Computed values

[r2SCAN on HSE06 geometries] wurtzite ZnO, N_O–N_O center, charge +1, spin 1/2, about C1 symmetry, nucleus: Zn with 3 O at 1.91 to 1.93 Å and 1 N at 2.10 Å, 2.1 Å from the atom with the most spin (remark: this charge is never the stable one): quadrupole coupling eQVzz/h of ⁶⁷Zn = 39.9 MHz, net spin on the atom (in its Voronoi cell) = 0.024 electrons
[DD-PBE0 on HSE06 geometries] monoclinic InGaZnO4 [P2/m], point defect P_O, Ga and Zn ordered in rows, charge 0, spin 1/2, on the O site with 2 Ga and 2 Zn at a mean 2.03 Å, about Cs symmetry, nucleus: Zn with 4 O at 1.92 to 2.04 Å and 1 P at 2.42 Å, 2.42 Å from the atom with the most spin (remark: this charge is never the stable one): quadrupole coupling eQVzz/h of ⁶⁷Zn = -9.08 MHz, net spin on the atom (in its Voronoi cell) = 0.080 electrons
[PBEsol on HSE06 geometries] c-Si, V_Si–Zn_Si center, charge -1, spin 1/2, about Cs symmetry, nucleus: Zn with 6 Si at 2.72 to 2.78 Å, part of the defect, 2.78 Å from the atom with the most spin: quadrupole coupling eQVzz/h of ⁶⁷Zn = -3.15 MHz, net spin on the atom (in its Voronoi cell) = 0.021 electrons